Calculated properties

When MoNbMnO6 in P42nm is calculated with r2SCAN+U, the electron density of states mass is 6.3 m_e, the effective density of conduction states at 300 K is 3.9e+20 per cm³, the distance to the next conduction band of its spin is 0.00 eV, the hole mass is 1.6 m_e, the hole density of states mass is 5.0 m_e and the effective density of valence states at 300 K is 2.8e+20 per cm³.